According to r2SCAN + SOC, mobile holes (h⁺) in CuGaI4 (I-4) has a Seebeck coefficient at 900 K (doping 1e+18 per cm³) of 735 μV/K, a Seebeck coefficient at 900 K (doping 1e+19 per cm³) of 537 μV/K, a Seebeck coefficient at 900 K (doping 1e+20 per cm³) of 340 μV/K and a Seebeck coefficient at 900 K (doping 1e+21 per cm³) of 156 μV/K. At the r2SCAN meta-GGA level, AlO8RbSe2 (P-3m1) (remark: has imaginary modes) shows a most imaginary phonon frequency of -150 cm-1, a highest phonon frequency of 1061 cm-1 and a highest longitudinal phonon frequency at gamma of 1038 cm-1.